HSE06 predicts that a missing antimony atom in rhombohedral LaSrSbTe (space group R3m) has a (3+/2+) CTL above the VBM of 0.23 eV and a (3+/2+) CTL below the CBM of 0.68 eV. r2SCAN with HSE06 band edges predicts that a missing oxygen atom in H-type lanthanum pyrosilicate (site 2i at 0.06 0.98 0.15) (remark: further charges may be stable) has a (2+/1+) CTL above the VBM of 2.61 eV, a (2+/1+) CTL below the CBM of 4.23 eV, a (1+/0) CTL above the VBM of 3.39 eV, a (1+/0) CTL below the CBM of 3.45 eV, a (0/1-) CTL above the VBM of 5.92 eV and a (0/1-) CTL below the CBM of 0.92 eV. r2SCAN+rVV10 with HSE06 band edges predicts that a magnesium-on-scandium substitution in monoclinic ScBiS₃ (space group P2₁/m) has a (0/1-) CTL above the VBM of 0.01 eV and a (0/1-) CTL below the CBM of 1.80 eV. r2SCAN+rVV10 with HSE06 band edges gives an oxygen-on-fluorine substitution in triclinic barium hexafluoroantimonate (BaSb₂F₁₂) (space group P1̄) (site 2i at 0.13 0.46 0.85) (remark: further charges may be stable) a (3+/2+) CTL above the VBM of 1.03 eV, a (3+/2+) CTL below the CBM of 6.35 eV, a (2+/1+) CTL above the VBM of 1.28 eV, a (2+/1+) CTL below the CBM of 6.10 eV, a (1+/0) CTL above the VBM of 1.49 eV and a (1+/0) CTL below the CBM of 5.89 eV. HSE06 gives a missing nitrogen atom in cubic trisilicon tetranitride a (3+/2+) CTL above the VBM of 1.05 eV, a (3+/2+) CTL below the CBM of 3.70 eV, a (2+/1+) CTL above the VBM of 1.25 eV, a (2+/1+) CTL below the CBM of 3.50 eV, a (1+/0) CTL above the VBM of 3.93 eV and a (1+/0) CTL below the CBM of 0.82 eV. r2SCAN with HSE06 band edges gives a nitrogen-on-oxygen substitution in rhombohedral In₆TeO₁₂ (space group R3̄) (site 18f at 0.03 0.18 0.88) a (1+/0) CTL above the VBM of 1.24 eV, a (1+/0) CTL below the CBM of 1.63 eV, a (0/1-) CTL above the VBM of 2.08 eV and a (0/1-) CTL below the CBM of 0.79 eV. r2SCAN with HSE06 band edges predicts that interstitial Cu in rutile ZnF2 (space group P42/mnm) has a (3+/2+) CTL above the VBM of 0.51 eV, a (3+/2+) CTL below the CBM of 5.64 eV, a (2+/1+) CTL above the VBM of 2.97 eV and a (2+/1+) CTL below the CBM of 3.18 eV. HSE06 predicts that a missing oxygen atom in β-YPS (site 2c at 0 0 0.5) (remark: further charges may be stable) has a (2+/0) CTL above the VBM of 4.19 eV and a (2+/0) CTL below the CBM of 2.40 eV. r2SCAN with HSE06 band edges predicts that a missing oxygen atom in orthorhombic Hf₂MgO₅ (space group Cmcm) (site 8f at 0 0.05 0.11) (remark: further charges may be stable) has a (2+/1+) CTL above the VBM of 3.57 eV, a (2+/1+) CTL below the CBM of 2.89 eV, a (1+/0) CTL above the VBM of 4.33 eV, a (1+/0) CTL below the CBM of 2.12 eV, a (0/1-) CTL above the VBM of 5.83 eV and a (0/1-) CTL below the CBM of 0.62 eV. HSE06 predicts that Zr on In's site next to a vacancy of O in bixbyite In2O3 (space group Ia-3) has a (3+/2+) CTL above the VBM of 2.33 eV, a (3+/2+) CTL below the CBM of 0.28 eV, a (2+/1+) CTL above the VBM of 2.37 eV and a (2+/1+) CTL below the CBM of 0.23 eV. r2SCAN with HSE06 band edges predicts that an iron-on-germanium substitution in monoclinic CaGeSiO₅ (space group C2/c) (remark: further charges may be stable) has a (1+/0) CTL above the VBM of 1.19 eV, a (1+/0) CTL below the CBM of 4.53 eV, a (0/1-) CTL above the VBM of 2.47 eV, a (0/1-) CTL below the CBM of 3.25 eV, a (1-/2-) CTL above the VBM of 4.91 eV and a (1-/2-) CTL below the CBM of 0.81 eV. HSE06 predicts that the nitrogen self-interstitial in β-NaFeO2-type magnesium tin nitride has a (2+/1+) CTL above the VBM of 0.57 eV, a (2+/1+) CTL below the CBM of 1.70 eV, a (1+/0) CTL above the VBM of 1.67 eV and a (1+/0) CTL below the CBM of 0.60 eV. r2SCAN+rVV10 with HSE06 band edges gives Ga on W's site in 2H-WSe2 (space group P63/mmc) (remark: further charges may be stable) a (0/1-) CTL above the VBM of 0.57 eV and a (0/1-) CTL below the CBM of 0.93 eV. r2SCAN with HSE06 band edges gives a missing lithium atom in cubic lithium aluminum nitride (Li₃AlN₂) (space group Ia3̄) (remark: further charges may be stable) a (0/1-) CTL above the VBM of 0.92 eV and a (0/1-) CTL below the CBM of 3.23 eV. HSE06 predicts that arsenic on the gallium site neighboring arsenic on the gallium site in gallium monoarsenide (GaAs) has a (3+/2+) CTL above the VBM of 0.04 eV and a (3+/2+) CTL below the CBM of 1.31 eV. DD-RSH-CAM predicts that a missing selenium atom in monoclinic ZnMgSe₂ (space group Cm) (site 2a at 0.93 0 0.32) has a (2+/0) CTL above the VBM of 2.25 eV, a (2+/0) CTL below the CBM of 1.52 eV, a (0/1-) CTL above the VBM of 3.38 eV, a (0/1-) CTL below the CBM of 0.40 eV, a (1-/2-) CTL above the VBM of 3.50 eV and a (1-/2-) CTL below the CBM of 0.28 eV. HSE06 predicts that Ho on Sr's site in SrZr(PO4)2 (space group P-1) (remark: further charges may be stable; 4f levels left out) has a (1+/0) CTL above the VBM of 5.38 eV and a (1+/0) CTL below the CBM of 0.71 eV. DD-RSH-CAM gives Cd on Se's site in CdSc2Se4 (space group Fd-3m) a (2+/1+) CTL above the VBM of 1.65 eV, a (2+/1+) CTL below the CBM of 0.06 eV, a (1+/0) CTL above the VBM of 1.69 eV and a (1+/0) CTL below the CBM of 0.01 eV. r2SCAN gives S on C's site next to S on C's site in 4H-SiC (space group P63mc) (remark: S_C–S_C(+4) may not be converged) a (4+/3+) CTL above the VBM of 1.15 eV. HSE06 predicts that a lithium-on-beryllium substitution in orthorhombic BeSiAsP (space group I2₁2₁2₁) has a (0/1-) CTL above the VBM of 0.07 eV and a (0/1-) CTL below the CBM of 1.46 eV. HSE06 gives a fluorine-on-selenium substitution in trigonal Mo₂Se₃S (space group P3m1) (site 1a at 0 0 0.62) a (1+/0) CTL above the VBM of 0.68 eV and a (1+/0) CTL below the CBM of 0.54 eV. HSE06 gives a fluorine-on-oxygen substitution in rhombohedral W₂Zn₂SrBa₃O₁₂ (space group R3m) (site 9b at 0.17 0.83 0.58) (remark: further charges may be stable) a (1+/0) CTL above the VBM of 3.96 eV and a (1+/0) CTL below the CBM of 0.53 eV. r2SCAN with HSE06 band edges predicts that a sulfur-on-fluorine substitution in hexagonal rubidium magnesium trifluoride (space group P6₃/mmc) (site 12k at 0.17 0.33 0.58) has a (0/1-) CTL above the VBM of 5.24 eV and a (0/1-) CTL below the CBM of 4.06 eV. HSE06 predicts that the oxygen self-interstitial in monoclinic rubidium lanthanum tungstate (RbLaW₂O₈) (space group C2/m) has a (2+/1+) CTL above the VBM of 0.52 eV, a (2+/1+) CTL below the CBM of 4.67 eV, a (1+/0) CTL above the VBM of 1.30 eV, a (1+/0) CTL below the CBM of 3.90 eV, a (0/2-) CTL above the VBM of 3.07 eV and a (0/2-) CTL below the CBM of 2.13 eV.